compound & symmetry & functional & result \\
\hline
orthorhombic TiGe$_2$N$_4$ & #62 & DFT (r2SCAN) & density 4.85 g/cm³; energy above competing phases 52 meV/atom; cohesive energy 5.14 eV/atom \\
monoclinic SnNb$_2$O$_7$ & #8 & DFT (r2SCAN) & magnetic moment 0.00 μB per atom \\
monazite-type CaSeO$_4$ & - & hybrid DFT (HSE06) & computed band gap 4.48 eV \\
Cu3MnO4 & P-43m & r2SCAN+U & largest atomic moment 3.12 μB; magnetisation 0.25 T; size of the spin polarisation at Fermi level 100 %; lead of parallel spins over the best other order 158 meV per magnetic atom \\